GGA-PBEsol predicts that the Al adatom on the Al/Li-terminated L1_2 Al3Li(110) surface (topmost atoms moved to the most favorable positions found, as-cut periodicity retained) (remark: the same calculation in r2SCAN missed its lab check on pure metals' adatoms; its lowest form is Al on Li's site plus Li adatom; this form of the face wouldn't be stable in equilibrium) has a barrier height for diffusion across [001] (lowest metastable state on the path taken as zero) of 0.30 eV.

HSE06-D3(BJ)//r²SCAN+rVV10 predicts that the reaction Al* + 3 F* + HI(g) → Al vacancy + AlF2I(g) + HF(g) at a top Al atom (originally bonded to 5 F) on non-crystalline AlF3 (surface area of 1.39 nm² per cell) (remark: r2SCAN+rVV10 missed its lab check on which materials etch; one site of one small amorphous model) has a net reaction energy per atom removed of 4.15 eV.